Computed values

Compound	Space group	System	Method	Remark	Result
MoFe$_{2}$Al	Fm-3m, No. 225	-	PBEsol+SOC	not the ground state	density of states within about 0.2 eV of the Fermi level 0.913 states/eV per atom; largest spin moment on one atom 0.444 μB; largest orbital moment on one atom, in size 0.012 μB
Y2Hf2Ir3	R-3m	(10-11) surface, 7.8 Å film	GGA-PBEsol	-	density of states within about 0.2 eV of the Fermi level 0.798 states/eV per atom
(010) GeSi$_{3}$C$_{3}$Sn surface	Amm2, No. 38	6.9 Å thick layer	HSE	doubtful	density of states within about 0.2 eV of the Fermi level 0.341 states/eV per atom
(10-11) Ta$_{10}$Ge$_{7}$ surface	P-31m, No. 162	8.4 Å thick layer	r²SCAN	-	density of states within about 0.2 eV of the Fermi level 0.444 states/eV per atom
Pb$_{2}$CGe	R3m, No. 160	-	r²SCAN	-	density of states within about 0.2 eV of the Fermi level 0.240 states/eV per atom; mean Fermi velocity 5.803 10⁵ m/s
BaCu$_{2}$Al	-	thin film exposing the (11-20) face, film thickness ~13 Å, plane indexed on the ordered lattice, La replacing the outermost Ba atoms	HSE	-	density of states within about 0.2 eV of the Fermi level 0.568 states/eV per atom
Lu$_{2}$PbCl$_{2}$	R-3m, No. 166	2D sheet, 1L	rVV10	-	density of states within about 0.2 eV of the Fermi level 0.247 states/eV per atom
(11-20) Ti$_{4}$GaC$_{2}$As surface	P-6m2, No. 187	7.7 Å thick layer	r²SCAN	-	density of states within about 0.2 eV of the Fermi level 0.542 states/eV per atom